At the r²SCAN ΔSCF level, an O atom (neighbours Ga at 1.83 Å (which has 4 O), Zn at 1.91 Å (4 O), In at 2.13 Å (5 O); 3.3 Å from the defect) at an O vacancy holding one H (charge -1; as H on metal; the missing O was bonded to 1 Ga and 2 Zn; nearest metals Ga at 1.6 Å, Zn at 2.4 Å, Zn at 2.8 Å, Zn at 3.3 Å and Ga at 3.3 Å) in amorphous InGaZnO4 of low density (5.53 g/cm³) (remark: not checked against measurements; a learned potential made the glass; metals trap two of the electrons, and in HSE06 such forms are almost never as stable as charge +1; without the cell's charged background, about 0.2 eV higher per unit of positive charge) shows an O 1s XPS binding energy shift vs. the mean over O atoms in the defect-free film of -0.51 eV.